First-principles data

At the r2SCAN+rVV10 level, Hg<sub>3</sub>SnTe<sub>2</sub>Cl<sub>6</sub> [C2/m, monoclinic] shows a computed SOC-corrected minimum direct gap of 2.33 eV. According to r2SCAN meta-GGA, Ho<sub>3</sub>Al<sub>5</sub>O<sub>12</sub> [Ia-3d, cubic] has an average Bader charge of Ho of 2.22 e, an average Bader charge of Al of 2.57 e and an average Bader charge of O of -1.63 e.